- bare Cu(100), ordered monolayer of the carboxylic acid C13H26O2 (R-COOH → RCOO* + ½ H2, R = dodecyl), 3.94 molecules per nm², 1 per cell: rev-vdW-DF2 (remark: this kind of calculation missed its lab check; such changes were mostly too negative) change in work function on coating -0.90 eV